formula; system; method; remark; ground-state Bader charge of Ru [e]; Bader charge on Ru in the core-hole state, including the charge of the hole [e]
Ru(0001) (clean surface); "surface Ru atom (bonded to 9 Ru, and to Cl of the adsorbate; level with the adsorbate-free surface's top heavy atom; one of 2 alike) beside intact adsorbed SiMeCl3, coverage = 0.99/nm2"; r2SCAN on r2SCAN+rVV10 geometries; at best metastable, as a reacted form is lower; 0.01; -0.25